DFT results

A neutral vacancy on the Ti sublattice (VTi) (12-fold site) in C1 Si1 Ti2 (Pmm2, no. 25) (under +0.8% of biaxial strain in the (001) plane (on the ordered crystal's own axes), 32-atom cell) was studied in DFT-PBEsol, where its average DOS within approximately ±0.4 eV of the Fermi level equals 0.651 states/eV per atom.
Within DFT-r2SCAN, Cu incorporated on the Ni sublattice (CuNi) (next to 4 Co, 4 Ni and 4 Pt) in Co3 Ni3 Pt2 (P4̄m2, no. 115) (under +0.8% of biaxial strain in the (001) plane, 16.7% Cu) is found to have an average DOS within approximately ±0.4 eV of the Fermi level of 0.848 states/eV per atom, a spin polarisation of the electronic states near the Fermi level of -65.24 %, a total magnetic moment per cell of 16.89 μB and a max. atomic spin moment m_s of 2.043 μB.
Within DFT-PBEsol, Al1 Ga1 Pt1 (F4̄3m, no. 216) (remark: doubtful) is found to have an average DOS within approximately ±0.4 eV of the Fermi level of 0.332 states/eV per atom.
fcc Ag was studied in DFT-PBEsol, where its average DOS within approximately ±0.4 eV of the Fermi level equals 0.278 states/eV per atom.